DFT results

## a free-standing (001) film of 6 cation layers cut from polar orthorhombic (Pca21) HfO2, polar axis c, with 1 × (O replaced by N on the positive face and H⁺ added on the negative face) per 26 Å² cell
one-shot HSE06 on r²SCAN+rVV10 orbitals and geometries results
remark: not checked against measurements; sensitive to the arrangement of H; the k-mesh can miss a band edge
electron affinity (EA) based on the bulk conduction band edge, on the face with positive polarisation charge: 1.92 eV
EA (bulk band edge, negative polar face): 1.35 eV

## free-standing ZrO<sub>2</sub> slab (parent phase: polar orthorhombic Pca21, orientation: (111), cation layers: 8), polar axis c, with 4 × (O replaced by 2 F) on each face per 46 Å² cell
one-shot HSE06 on r²SCAN+rVV10 orbitals and geometries results
remark: not checked against measurements; the k-mesh can miss a band edge
electron affinity (EA) based on the bulk conduction band edge, on the face with positive polarisation charge: 2.99 eV
EA (bulk band edge, negative polar face): 4.89 eV

## a free-standing (011) film of 7 cation layers cut from monoclinic (P21/c) Hf0.5Zr0.5O2, Hf and Zr in alternate planes, bare
r²SCAN+rVV10 results
remark: not checked against measurements; the k-mesh can miss a band edge
bulk-referenced EA on the higher-vacuum-level side of the slab: 2.46 eV
EA (bulk band edge, lower-vacuum-level surface): 2.06 eV